{"compound": "Ta4Ru3RhGa2Al2", "space_group": "Imm2, #44", "method": "SevenNet-l3i5 (machine-learned potential)", "remark": "doubtful: the cell and its end members may not have kept one structure", "E_mix (ref. Ta2Rh2GaAl and Ta2Ru2GaAl, both P-6m2) [meV atom⁻¹]": -17.09}